MS2 gives Cu₃CoNi₂P₃ (#38) (-1% isotropic strain within the (010) plane) (remark: doubtful: it includes the strain energy of another functional's geometry) a ΔE vs. the undeformed cell of -2.086 meV per atom.
PBEsol gives Hf₂GeTiO₈ (#115) a volume of 10.3 Å3/atom.
vdW-DF-cx predicts that CuZn4As3 (P-6m2) (remark: doubtful: it includes the strain energy of another functional's geometry) has a formation energy from the elements of 0.12 eV/atom.
HSE06@PBE predicts that In2Al3NP4 (Cm) (-2% biaxial strain in the (010) plane) has a calculated E_gap of 1.66 eV.
optB88-vdW predicts that MoSSe (#186) has a volume of 19.6 Å3/atom.
HSE06 gives AlIn3N4 (Cm) (-2.25% biaxial strain in the (010) plane) a calculated lowest direct bandgap of 1.641 eV.
MACE-MPA-0 (machine-learned potential) predicts that FeRhPtAl (Pmmm) has a formation energy from the elements of -0.59 eV/atom.
PBEsol gives RuAl₃ (#123) an electronic DOS in a window of about ±0.2 eV centered on the Fermi energy of 0.303 states/eV per atom.
MACE-MPA-0 (machine-learned potential) predicts that TiZr₂NbSi₈ (#25) has a Hill-averaged shear modulus GH of 94.08 GPa, a Hill-averaged Young's modulus of 231.8 GPa, a VRH Poisson's ratio of 0.232, a longitudinal wave velocity of the polycrystalline aggregate of 7.467 km/s, a polycrystalline transverse sound velocity of 4.411 km/s and a Debye characteristic temperature from elastic data of 581.3 K.
vdW-DF-cx predicts that In2GaAlO6 (R3) has an orientationally averaged effective hole mass (harmonic average) of 1.665 m_e.
PBEsol predicts that CoPdSi (#216) has a minimum optical phonon frequency ω_min at the Γ point (imaginary modes negative) of 241.4 cm⁻¹.
PBE predicts that Mn7CrP2As4 (Cm) has a magnetization M of 0.00 Bohr magnetons per atom.